{"formula": "Cu3Au-type Pt3Zn", "case": "iridium-for-platinum substitution (Ir(Pt)), 1/24 substitution", "xc": "DFT (PBEsol)", "lattice parameter a [Å]": 3.873, "average nearest-neighbor distance at the 12-coordinate dopant site [Å]": 2.726, "ΔV_atom/V_atom [%]": -0.168}
{"formula": "ordered In0.25Ga0.25Al0.5P(010)", "sg": "Cm", "case": "5.9 Å thick film", "xc": "DFT (PBE)", "computed E_g^dir [eV]": 0.550}
{"formula": "Rh-Co-Ag compound Rh2Co7Ag3", "sg": "P3m1", "xc": "DFT (PBEsol)", "E_f [eV per atom]": 0.21}
{"formula": "MnP-type PdSi", "sg": "Pnma", "case": "(100) surface, 8.4 Å film", "xc": "DFT (PBE)", "E_vac − E_F [eV]": 4.80}
{"formula": "ordered Hf1.5Ti0.5MoN3", "sg": "P-62m", "xc": "rSCAN", "remark": "doubtful: it includes the strain energy of another functional's geometry", "E_f [eV per atom]": -1.36}
{"formula": "CdCrSTe(11-20)", "sg": "P3m1", "case": "5.7 Å thick film", "xc": "DFT (PBEsol)", "E_vac − E_F [eV]": 4.41}
{"formula": "O3Te(100)", "sg": "Pnma", "case": "10.6 Å thick film", "xc": "SevenNet-l3i5 (machine-learned potential)", "surface energy per unit area [J/m²]": 0.95}
{"formula": "cadmium mercury zinc selenide CdHg2Zn3Se6", "sg": "Cm", "case": "(010)-oriented surface, 6.3 Å thick film", "xc": "DFT (PBE)", "E_vac − E_CBM [eV]": 4.36}
{"formula": "ordered Sr3Si0.5Ge0.5O", "sg": "Imm2", "case": "nitrogen-for-oxygen substitution (N(O)), N doping level: 12.5%", "xc": "DFT (PBEsol)", "lattice parameter a [Å]": 7.077, "b-axis length [Å]": 10.02, "cell length c [Å]": 7.106, "average nearest-neighbor distance at the 6-coordinate dopant site [Å]": 2.503, "ΔV_atom/V_atom [%]": 0.476}
{"formula": "ordered Ge0.75Si0.25", "sg": "P3m1", "xc": "r2SCAN meta-GGA", "lattice parameter a [Å]": 3.956, "cell length c [Å]": 12.99}
{"formula": "SnPbSeTe", "sg": "P4/nmm", "case": "(100) surface, 6.6 Å film", "xc": "r2SCAN meta-GGA", "ionization potential [eV]": 4.36}
{"formula": "rutile GeO2(001)", "sg": "P42/mnm", "case": "11.6 Å thick film", "xc": "PBE+D3(BJ)", "remark": "doubtful: it includes the strain energy of another functional's geometry", "surface energy per unit area [J/m²]": 2.29}